Computed values

1. carbon at the symmetric [1-10] tilt boundary Σ3 (112) of fcc copper, interstitial, 3.19 solute atoms/nm²: PBEsol + Landauer transport (remark: the same calculation in r2SCAN missed its lab check on pure metals' clean boundaries; may not be converged) change in specific resistance relative to the clean grain boundary 0.282 fΩ m², AR 0.386 fΩ m², mean electron reflection probability 30.3 %, conductance per area from the Landauer formula 0.7859 ×10¹⁵ S/m²
2. Ta at the (10-11)[1-210] symmetric tilt grain boundary in hcp Ru, taking the place of ruthenium atoms, 7.6 solute atoms per square nanometre: r2SCAN + Landauer transport (remark: this method missed its lab check on pure metals' clean boundaries; may not be converged) change in specific resistance relative to the clean grain boundary 0.428 fΩ m², AR 0.712 fΩ m², mean electron reflection probability 53.7 %, conductance per area from the Landauer formula 0.7537 ×10¹⁵ S/m²
3. bcc-Mo Σ11[1-10](332) STGB with C impurities, interstitial, 1.07 solute atoms/nm²: PBEsol + Landauer transport (remark: the same calculation in r2SCAN missed its lab check on pure metals' clean boundaries; may not be converged) change in specific resistance relative to the clean grain boundary 0.010 fΩ m², AR 0.895 fΩ m², mean electron reflection probability 52.8 %, conductance per area from the Landauer formula 0.5892 ×10¹⁵ S/m²
4. Cl substituting for Al at the Σ3 (112)[1-10] symmetric tilt grain boundary in CsCl-type NiAl, solute coverage of 2.49 nm⁻²: LAK + Landauer transport (remark: the same calculation in r2SCAN missed its lab check on pure metals' clean boundaries; may not be converged) change in specific resistance relative to the clean grain boundary 0.3 fΩ m², AR 0.607 fΩ m², mean electron reflection probability 38.8 %, conductance per area from the Landauer formula 0.6398 ×10¹⁵ S/m²
5. Cl at the Σ7 (321)[-111] symmetric tilt grain boundary in fcc Rh, substituting for Rh, 3.7 solute atoms per nm²: r2SCAN + Landauer transport (remark: this method missed its lab check on pure metals' clean boundaries; the solute changed the boundary's structure; may not be converged) change in specific resistance relative to the clean grain boundary 0.034 fΩ m², AR 0.537 fΩ m², mean electron reflection probability 55.4 %, conductance per area from the Landauer formula 1.031 ×10¹⁵ S/m²
6. P at the Σ3 (111)[1-10] symmetric tilt grain boundary (coherent twin) in fcc Ir, substituting for Ir, 5.21 solute atoms per nm²: PBEsol + Landauer transport (remark: the same calculation in r2SCAN missed its lab check on pure metals' clean boundaries; may not be converged) change in specific resistance relative to the clean grain boundary 0.467 fΩ m², AR 0.564 fΩ m², mean electron reflection probability 51.9 %, conductance per area from the Landauer formula 0.9210 ×10¹⁵ S/m²
7. Cu substituting for Ru at the Σ9 (221)[1-10] symmetric tilt grain boundary in CsCl-type RuAl, 3.75 solute atoms per nm²: r2SCAN + Landauer transport (remark: this method missed its lab check on pure metals' clean boundaries; may not be converged) change in specific resistance relative to the clean grain boundary 0.56 fΩ m², AR 1.41 fΩ m², mean electron reflection probability 66.0 %, conductance per area from the Landauer formula 0.4684 ×10¹⁵ S/m²